* GeMn₂ (space group P6̄2m, no. 189), transition: Curie: r2SCAN meta-GGA ΔE (magnetically ordered → spin-disordered) 104 meV per spin, local magnetic moment size in the magnetically disordered state relative to the ordered state 104 %, change in pressure from ordered to disordered local moments 5.6 GPa